First-principles data

gas-phase reaction HfI4 + Si(OH)(CH3)(OSiH3)2 → Hf(OSi(CH3)(OSiH3)2)I3 + HI, second reactant: a molecular model of a silanol beside a methyl; surface modeled: a low-k organosilicate
functional: transition-state theory with Eckart tunneling on PW6B95-D3(BJ)//ωB97X-D3(BJ)
remark: not checked against measurements; another of the model's groups binds in the highest saddle, which may lie too low; overstated, as the saddle lies below the reactants
log10 k at 100 °C (high-pressure limit, k in cm³ molecule⁻¹ s⁻¹): -13.4
log10 k at 200 °C (high-pressure limit, k in cm³ molecule⁻¹ s⁻¹): -14.2
log10 k at 300 °C (high-pressure limit, k in cm³ molecule⁻¹ s⁻¹): -14.6
log10 k at 400 °C (high-pressure limit, k in cm³ molecule⁻¹ s⁻¹): -14.9

tetragonal (P42/nmc) Hf0.5Zr0.5O2 with La on 6.25% of the cation sites, Gd on 6.25% of the cation sites and compensating vacancies on 3.12% of the O sites, stress-free, one quasi-random Hf14Zr14La2Gd2O62 cell
functional: r2SCAN+rVV10
remark: the tetragonal cell is distorted, and is tetragonal only on average
volumetric mass density: 8.156 g cm⁻³
effective frequency of the polar lattice vibrations: 222 cm⁻¹

glassy InGaZnO4, O atom (bonded to 1 In, 1 Ga and 2 Zn; 2.69 Å from the defect) at an O vacancy with one H 2.3 Å away (charge -1; as H on metal; the missing O was bonded to 1 In and 2 Ga; the metals nearest to the vacant site are Ga at 1.5 Å, Zn at 1.6 Å, Zn at 2.3 Å, Ga at 2.5 Å and Ga at 3.0 Å)
functional: HSE06 on r2SCAN geometries
remark: such values missed their lab check; a learned potential made the glass; metals trap two of the electrons, and in HSE06 such forms are almost never as stable as charge +1
¹⁷O C_Q: -2.41 MHz

bare InP(110), Si atom (in ClH2Si; bonded to 2 H and Cl, and to P of the surface) of reacted SiH2Cl2 (split into ClH2Si (on P) and Cl (on In)), coverage 0.68 per nm²
functional: PBEsol ΔSCF on r2SCAN+rVV10 geometries
remark: its lab check passed, but had no case like this; other products may be lower
EB(Si 2p3/2) (adsorbate-free surface E_vac = 0, calibrated to one experimental line): 106.36 eV

amorphous indium gallium zinc oxide with an atomic ratio of In:Ga:Zn = 5:1:6, O atom (bonded to 1 In and 3 Zn; 3.12 Å from the defect) at an O vacancy holding two H (charge 0; as two H on metals; the missing O was bonded to 4 Zn; nearest metals Zn at 1.9 Å, Zn at 1.9 Å, Zn at 1.9 Å, Zn at 2.2 Å and Ga at 3.5 Å)
functional: HSE06 on r2SCAN geometries
remark: such values missed their lab check; a learned potential made the glass
¹⁷O C_Q: -1.27 MHz

gas-phase abstraction reaction of F atoms with RhH(CO)4 to give Rh(CO)4 and HF
functional: ωB97X-D3(BJ)
internuclear separation of the reacting Rh–H bond in the first reactant: 1.58 Å
first-reactant Mayer bond order for the Rh–H bond that undergoes reaction: 0.78
Hirshfeld partial charge on the Rh atom of the first reactant: 0.16 e

a free-standing (-111) film of 6 cation layers cut from monoclinic (P21/c) ZrO2, 2×1 cell, bare, doped with 2 Al for Zr and 1 O vacancy per 89 Å² cell, dopants in the outermost cation layer
functional: PBEsol on r2SCAN+rVV10 geometries
remark: not checked against measurements
energy of solution with corundum consumed and monoclinic ZrO2 released: 0.706 eV per Al
change in the vacuum level difference across the slab relative to the undoped slab (surface closer to the dopants minus surface farther away): -0.36 eV

alpha-quartz SiO2 in P3221, B on Si's site next to Hf on Si's site, charge 0, spin 1/2, about C1 symmetry, nucleus: Hf with 4 O at 1.90 to 2.03 Å, part of the defect, 2.03 Å from the atom with the most spin
functional: PBEsol on HSE06 geometries
net unpaired spin inside the atomic Voronoi polyhedron: 0.006 electrons

CdF2 bulk phase in Fm-3m, etch reaction CdF2(s) + HNMe2(g) → CdF(NMe2)(g) + HF(g)
functional: ωB97M-V//r2SCAN+rVV10
remark: only r2SCAN+rVV10 has a lab check's verdict
overall reaction energy per atom removed: 3.83 eV

monoclinic ZrO2 in P21/c, Mg on Zr's site next to N on O's site, charge +3, at a 3-fold site of O, C1 symmetry
functional: PBEsol at r2SCAN's lattice
average distance between the defect N atom and 2 neighboring O atoms: 1.274 Å

Ru(cyclo[C(CHCH3)CHCHCHCH]) adsorbed on Ru/Si-terminated CsCl-type RuSi(110) precovered with 12.3 Si per nm², 0.97 nm² cell
functional: optB88-vdW//rev-vdW-DF2
remark: the same calculation in rev-vdW-DF2 missed its lab check on clean surfaces; the surface itself rearranges
ΔEf (vs. Ru(s), CH4(g), H2(g)): 6.23 eV
coverage-induced change in adsorption energy from the clean surface (positive if weaker): -0.77 eV

amorphous In-Ga-O with In:Ga = 3:1, O atom (bonded to 3 In and 1 Ga; 2.56 Å from the defect) at interstitial H (charge +1; as a hydroxyl; nearest metals In at 2.6 Å, Ga at 2.6 Å, Ga at 2.7 Å, In at 2.9 Å and In at 2.9 Å)
functional: DFT-r2SCAN
remark: not checked against measurements; a learned potential made the glass; without the cell's charged background, about 0.2 eV higher per unit of positive charge; with the core hole its sign may differ
initial-state contribution to the O 1s binding energy shift from the average over O atoms in the defect-free film: 0.26 eV
initial-state O 1s core-level binding energy shift relative to the same atom in the defect-free structure: 0.08 eV